bare α-Al₂O₃(0001), recoil ejection of Al from the surface, kick 50° from the outward normal at a random open azimuth to the outermost Al, which has 3 Al-O bonds to the surface, 1.37 nm² cell at 0 K by DFT-r2SCAN → mean length of its Al-O bonds to the surface (before the kick) 1.69 Å, Bader charge of the kicked Al (before the kick) 2.44 e, mean Bader charge of the O bonded to it (before the kick) -1.64 e